Task: estimate the r²SCAN result for TiScN2 (P4/mmm).
Answer: phonon-limited resistivity at 300 K along the best direction in r2SCAN, with any correction for spin-orbit coupling 14.29 μΩ cm

Task: estimate the r²SCAN result for AlZr3 (I4/mmm).
Answer: phonon-limited resistivity at 300 K along the best direction in r2SCAN, with any correction for spin-orbit coupling 41.69 μΩ cm